D019 MoIr3, +1.2% biaxial strain parallel to (11-20) / MS2 / density of states within about 0.2 eV of the Fermi level 0.597 states/eV per atom